First-principles data

bare C54-TiSi2(001) versus amorphous Si3N4 with 4.3 NH2 and 4.3 NH per nm², initial uptake of MoF6 with no inhibitor, precursor pressure at the surface 10 Pa / transition-state theory on optB88-vdW//r²SCAN+rVV10 (no better than guessing on published processes) (remark: r2SCAN+rVV10 missed its lab check on sticking probabilities; first steps on ideal surfaces, not a film's selectivity; one patch of a glass that a learned potential made; the limits are for a further step that takes 1 s or no time; the slab has a lower form; this approach missed its lab check on selectivity; uptake on TiSi2(001) may be too high) / lower limit of log10 of the uptake rate on TiSi2(001) over that on Si3N4 (550 °C) 1.4 / upper limit of log10 of the uptake rate on TiSi2(001) over that on Si3N4 (550 °C) 2.4